DFT results

| Crystal | Symmetry | Theory | Remark | Mixing enthalpy with respect to Pm HfZr₃Si₄ and Pm TaZr₃Si₄ [meV per atom] |
|---|---|---|---|---|
| HfTaZr6Si8 | Pm | r2SCAN | doubtful: it includes the strain energy of another functional's geometry | -0.605 |